Relaxed structures from a DFT study of Al on Zr's site next to W on Hf's site in HfZrO4 (Pc); polar orthorhombic phase, Hf and Zr in alternate (001) planes

They can include metastable forms, forms that only their symmetry keeps from distorting, and reference structures, such as a clean host or a free molecule. Many lattices were held, and may come from another functional. Learned potentials proposed many of the starting structures, and made any amorphous part.

A supercell with the defect (1 Al, 23 Hf, 96 O, 1 W and 23 Zr atoms, charge -1, net moment 2 μB), relaxed in HSE06:
144
Lattice="-5.2731 -10.1022 5.0861 -5.25 5.0511 -10.1482 5.2808 -5.0511 -10.1641" pbc="T T T"
Zr -0.098 -1.191 -17.761
O -1.411 -4.863 -16.503
O -1.409 0.164 -16.491
O -0.723 -2.213 -15.974
Hf -2.45 -1.186 -15.251
Hf -2.44 -6.21 -15.236
Hf 0.197 -3.874 -15.247
O -3.808 -5.228 -13.952
O -1.178 -4.863 -13.967
O -3.834 -0.192 -14.025
O -1.181 0.173 -13.969
O -1.908 -7.229 -13.451
O 0.72 -2.854 -13.475
O -4.524 -7.909 -13.42
O -4.563 -2.869 -13.415
O -1.927 -2.174 -13.432
Zr -2.75 -8.897 -12.659
Zr -5.399 -6.237 -12.671
Zr -0.142 -6.233 -12.706
Zr -2.777 -3.865 -12.675
Zr 2.481 -3.87 -12.695
Zr -0.138 -1.191 -12.669
Zr -2.783 1.179 -12.709
O 1.217 -5.233 -11.464
O -4.041 -10.269 -11.389
O -1.415 -9.929 -11.389
O -4.05 -5.22 -11.394
O -1.409 -4.865 -11.38
O 3.872 -4.863 -11.426
O -4.044 -0.18 -11.442
O -1.416 0.185 -11.415
O -5.985 -7.267 -10.87
O -0.721 -7.264 -10.927
O -3.36 -2.84 -10.885
O 1.902 -2.818 -10.949
O -6.004 -2.208 -10.906
O -0.71 -2.21 -10.887
O -3.334 2.199 -10.895
O -3.335 -7.889 -10.847
Hf 2.85 -6.215 -10.164
Hf -2.424 -1.188 -10.159
Hf -5.067 1.171 -10.154
Hf -2.442 -11.274 -10.128
Hf -5.065 -8.923 -10.124
Hf 0.195 -8.843 -10.065
Hf -2.381 -6.235 -10.089
Hf -5.073 -3.865 -10.138
Hf 0.203 -3.92 -10.107
O 1.643 -5.04 -9.052
O -3.804 -10.263 -8.861
O -1.17 -9.925 -8.863
O -3.774 -5.209 -8.877
O -6.432 -4.891 -8.878
O 4.183 -4.9 -8.892
O -3.805 -0.181 -8.904
O -6.435 0.17 -8.901
O -1.182 0.162 -8.888
O -1.046 -4.995 -8.808
O -1.909 -12.297 -8.359
O 3.37 -7.223 -8.37
O 0.729 -2.827 -8.37
O -7.184 -2.186 -8.362
O -1.908 -2.224 -8.385
O -4.533 2.182 -8.374
O -4.545 -7.905 -8.34
O 0.678 -7.752 -8.298
O -7.183 -7.239 -8.34
O -1.887 -7.245 -8.316
O -4.549 -2.872 -8.343
Zr -0.151 -11.293 -7.592
Zr -2.766 -8.887 -7.559
Zr 2.434 -8.828 -7.587
Zr -5.392 -6.235 -7.588
Zr -8.035 -3.868 -7.6
Zr -2.736 -3.898 -7.585
Zr 2.49 -3.896 -7.63
Zr -5.416 -1.185 -7.611
Zr -0.145 -1.193 -7.614
Zr -2.773 1.179 -7.616
Al -0.351 -6.362 -7.445
O 1.115 -5.315 -6.493
O 1.194 -10.271 -6.322
O -4.065 -10.248 -6.306
O -1.434 -9.953 -6.313
O -4.021 -5.251 -6.314
O -9.295 -5.231 -6.319
O -1.43 -4.978 -6.324
O -6.661 -4.862 -6.32
O -4.042 -0.179 -6.347
O -1.414 0.168 -6.331
O -0.718 -12.312 -5.796
O -3.367 -7.873 -5.753
O 1.905 -7.928 -5.753
O -0.769 -7.287 -5.849
O -5.985 -7.241 -5.792
O -3.346 -2.865 -5.803
O 1.9 -2.9 -5.798
O -8.611 -2.837 -5.811
O -0.743 -2.252 -5.841
O -5.979 -2.196 -5.797
O -3.363 2.216 -5.825
Hf 0.178 -3.95 -5.158
Hf 0.205 -13.976 -5.067
Hf -2.465 -11.302 -5.056
Hf 0.147 -8.916 -5.064
Hf -7.705 -6.23 -5.057
Hf -5.072 -3.882 -5.07
Hf -2.443 -1.19 -5.07
Hf -5.08 -8.901 -5.044
W -2.424 -6.221 -5.031
O -3.815 -10.271 -3.792
O -1.193 -9.927 -3.792
O -3.829 -5.263 -3.799
O -9.038 -5.216 -3.784
O -6.437 -4.87 -3.79
O -1.228 -4.869 -3.831
O -3.825 -0.175 -3.837
O -1.176 0.158 -3.82
O -1.925 -7.242 -3.357
O -1.912 -12.3 -3.285
O -7.178 -7.244 -3.276
O -4.551 -2.869 -3.286
O 0.697 -2.888 -3.31
O -1.935 -2.178 -3.269
O -4.571 -7.935 -3.224
Zr -2.791 -8.919 -2.519
Zr -5.417 -6.224 -2.494
Zr -0.165 -6.234 -2.545
Zr -2.803 -3.864 -2.526
Zr -0.139 -1.211 -2.541
O -1.426 -4.877 -1.271
O -4.052 -10.297 -1.24
O -1.436 -9.936 -1.242
O -4.066 -5.2 -1.217
O -3.363 -7.887 -0.726
O -6.002 -7.26 -0.706
O -3.354 -2.84 -0.709
O -0.701 -2.212 -0.747
Hf -2.461 -11.309 0.011
Hf -5.087 -8.924 0.014
Hf -2.469 -6.199 0.021
O -3.818 -10.278 1.274
O -3.824 -5.156 1.302
O -4.554 -7.905 1.793
